DFT results

Rb3Ag2CaBr9 [P-3m1] | r2SCAN+rVV10 | ⟨V_Bader⟩(Rb): 31.0 Å3 | ⟨V_Bader⟩(Ag): 16.7 Å3 | ⟨V_Bader⟩(Ca): 12.9 Å3 | ⟨V_Bader⟩(Br): 38.0 Å3